DFT results

amorphous gallium-zinc oxide (1:2 Ga:Zn), Zn atom (bonded to 4 O; 2.16 Å from the defect) at interstitial H (charge -1; as a hydroxyl; nearest metals Zn at 2.2 Å, Zn at 2.4 Å, Zn at 2.4 Å, Zn at 2.4 Å and Zn at 2.7 Å)
functional: r²SCAN
remark: such values missed their lab check; a learned potential made the glass; metals trap two of the electrons, and in HSE06 such forms are almost never as stable as charge +1; includes a lasting rearrangement of the glass
nuclear quadrupole coupling constant C_Q of ⁶⁷Zn: -13.2 MHz
quadrupole asymmetry parameter η: 0.74

amorphous In-Ga-Zn-O (In:Ga:Zn = 5:1:6), Zn atom (bonded to 4 O at 1.94 to 2.05 Å), defect-free, quenched sample 7
functional: LAK on r2SCAN geometries
remark: such values missed their lab check; a learned potential made the glass
nuclear quadrupole coupling constant C_Q of ⁶⁷Zn: 30.0 MHz